Formula, Space group, System, Method, Volume [Å³ per atom]
IrB, Cmcm, -1.5% biaxial strain in the (010) plane, GGA-PBEsol, 10.9
AuRh3, "Pm-3m, cubic", -, GGA-PBEsol, 14.3